Simulation summary

the gas-phase dissociative ionization e⁻ + TiCp2Cl2 → TiCpCl2 + Cp⁺ + 2 e⁻ was studied in r²SCAN-D4//ωB97X-D3(BJ) (remark: not checked against measurements), where its thermochemical threshold energy at 0 K equals 10.54 eV. the gas-phase dissociative ionization e⁻ + Co(tmeda) → Co + tmeda⁺ + 2 e⁻ (tmeda: tetramethylethylenediamine) was studied in PBE0-D3(BJ)//ωB97X-D3(BJ) (remark: not checked against measurements; a ground state's spin is unsure), where its thermochemical threshold energy at 0 K equals 7.77 eV. the gas-phase dissociative ionization e⁻ + GeMe3(vinyl) → GeMe2(vinyl) + CH3⁺ + 2 e⁻ was studied in r²SCAN-D4//ωB97X-D3(BJ) (remark: not checked against measurements), where its thermochemical threshold energy at 0 K equals 13.23 eV. OH⁻ formation from ZrF(OH)2 by gas-phase DEA with loss of neutral ZrF(OH) was studied in r²SCAN-D4//ωB97X-D3(BJ) (remark: not checked against measurements; a ground state's spin is unsure), where its thermochemical threshold energy at 0 K equals 3.99 eV. Within PBE0-D3(BJ)//ωB97X-D3(BJ), the gas-phase dissociative electron attachment e⁻ + GaCl2(StBu) → GaCl2 + StBu⁻ (remark: not checked against measurements) is found to have a thermochemical threshold energy at 0 K of 1.36 eV. Within CCSD(T)//ωB97X-D3(BJ), the gas-phase dissociative electron attachment e⁻ + ScH2(NH2) → ScH(NH2)⁻ + H (remark: not checked against measurements; spin-contaminated) is found to have a thermochemical threshold energy at 0 K of 2.42 eV. the gas-phase dissociative electron attachment e⁻ + MoI2 → MoI + I⁻ was studied in CCSD(T)//ωB97X-D3(BJ) (remark: not checked against measurements), where its thermochemical threshold energy at 0 K equals -0.40 eV. Within CCSD(T)//ωB97X-D3(BJ), the gas-phase dissociative electron attachment e⁻ + PMe → P + CH3⁻ (remark: not checked against measurements) is found to have a thermochemical threshold energy at 0 K of 2.56 eV. the gas-phase dissociative electron attachment e⁻ + WO2(OEt)2 → WO(OEt)2⁻ + O was studied in B2GP-PLYP-D3(BJ)//ωB97X-D3(BJ) (remark: not checked against measurements), where its thermochemical threshold energy at 0 K equals 6.70 eV. Within B2GP-PLYP-D3(BJ)//ωB97X-D3(BJ), electron-attachment-induced fragmentation of gaseous V(NH2) into NH2⁻ and a neutral vanadium atom (remark: not checked against measurements; a ground state's spin is unsure) is found to have a thermochemical threshold energy at 0 K of 2.59 eV. the gas-phase ion-pair formation e⁻ + CF3NF2 → CF3⁺ + NF2⁻ + e⁻ (parent molecule: pentafluoromethylamine) was studied in r²SCAN-D4//ωB97X-D3(BJ) (remark: not checked against measurements), where its thermochemical threshold energy at 0 K equals 10.66 eV. the gas-phase dissociative electron attachment e⁻ + IrH(chd) → IrH⁻ + chd (chd: 1,3-cyclohexadiene) was studied in B2GP-PLYP-D3(BJ)//ωB97X-D3(BJ) (remark: not checked against measurements; spin-contaminated), where its thermochemical threshold energy at 0 K equals 2.18 eV.